DFT results

Task: estimate the r²SCAN result for C substituting for N (CN) (site 5 of 6) in monoclinic ScIn4GaN6 (Cm) (1-in-18 replacement).
Answer: length of lattice vector a 12.68 Å, lattice constant b 3.489 Å, c 8.246 Å, average nearest-neighbor distance at the 4-coordinate dopant site 2.155 Å and per-atom volume change ΔV/V_0 0.616 %

Q: What does r²SCAN give for Si substituting for Sb (SiSb) in orthorhombic K2Li4AsSb (Pmm2) (1-in-4 replacement)?
A: The length of lattice vector a is 4.538 Å, the lattice constant b is 6.874 Å, the c is 6.459 Å, the average nearest-neighbor distance at the 6-coordinate dopant site is 2.677 Å and the per-atom volume change ΔV/V_0 is -1.056 %.

Task: estimate the r²SCAN result for Cd substituting for Sn in kesterite Cu2ZnSnSe4 (I-4) (1 in 4).
Answer: length of lattice vector a 5.677 Å, c 11.43 Å, average nearest-neighbor distance at the 4-coordinate dopant site 2.620 Å and per-atom volume change ΔV/V_0 -0.320 %

Task: estimate the r2SCAN+rVV10 result for Bi substituting for Nb (BiNb) (site 1 of 2) in trigonal Nb2WMoSe8 (P3m1) (1-in-8 replacement).
Answer: length of lattice vector a 3.411 Å, c 26.05 Å, average nearest-neighbor distance at the 6-coordinate dopant site 2.789 Å and per-atom volume change ΔV/V_0 1.915 %